Simulation summary

At the rev-vdW-DF2 level, Mo(N(CH3)2)4 adsorbed on Mo(110) precovered with 9.1 O per nm² (1.75 nm² cell) shows a shortest bond from adsorbate Mo to surface Mo of 2.74 Å, a nearest-neighbour N_ads–Mo_surf distance of 2.18 Å, a nearest-neighbour H_ads–Mo_surf distance of 2.17 Å, a maximum Mo–N bond distance in the adsorbate of 2.13 Å and a maximum C–N bond distance in the adsorbate of 1.49 Å.
At the rev-vdW-DF2 level, Mo(NH2)Br adsorbed on Mo/N-terminated β-Mo2N(001) (remark: the program warned about an electronic state) shows a shortest bond from adsorbate Mo to surface Mo of 2.28 Å, a nearest-neighbour Br_ads–Mo_surf distance of 2.67 Å, a nearest-neighbour N_ads–Mo_surf distance of 2.16 Å, an intramolecular Mo–Br bond length of the adsorbed species of 2.55 Å, an intramolecular Mo–N bond length of the adsorbed species of 2.08 Å and an intramolecular N–H bond length of the adsorbed species of 1.03 Å.
At the rev-vdW-DF2 level, Mo(CH3C(CH2)(CH3)N)((CH3)3CN)(N(CH3)2)2 adsorbed on Si-terminated Mo3Si(110) shows a shortest bond from adsorbate Mo to surface Mo of 2.63 Å, a nearest-neighbour Mo_ads–Si_surf distance of 2.71 Å, a nearest-neighbour C_ads–Si_surf distance of 1.92 Å, a nearest-neighbour N_ads–Mo_surf distance of 2.04 Å, a nearest-neighbour N_ads–Si_surf distance of 1.77 Å and a maximum C–C bond distance in the adsorbate of 1.54 Å.